Calculated properties

Calculations on CoRu$_{2}$Ta (P4/mmm) with r2SCAN meta-GGA yield a volume per atom of 13.6 Å3/atom.
With WC, we obtain for ZnCdO4 (P21/c) (remark: doubtful: it includes the strain energy of another functional's geometry) an E$_{form}$ of -0.64 eV atom⁻¹.
Calculations on Nb2ReZn (P4/mmm) with MS0 yield a volume per atom of 15.9 Å3/atom.
Calculations on SnGa$_{2}$MgO$_{6}$ (P$\bar{3}$m1) with PET-OMat-S+D3(BJ) (machine-learned potential) yield a lowest q = 0 optical phonon frequency ν$_{opt}$ (minus sign if imaginary) of -55.27 cm-1.